{"compound": "AgO", "space_group": "P42/mmc", "system": "B substituting for O, under -0.8% of biaxial strain in the (001) plane, 25% B", "method": "PBE", "remark": "doubtful: the average over energy may be far from the value at the Fermi level itself, and can even change the other way", "DOS near E_F (about ±0.4 eV) [states/eV per atom]": 0.279}